With DFT-LDA, we obtain for triclinic ReTe$_2$Cl$_{12}$ (space group P-1) (uniaxial strain ∥ [001]: +1.2%) a net spin moment of 0.20 Bohr magnetons per atom.

With DFT-LDA, we obtain for monoclinic C$_8$H$_2$Cl$_4$O$_4$ (space group C2/m) (external pressure of 3 GPa) (remark: doubtful) an electron band mass of 1.96 m₀.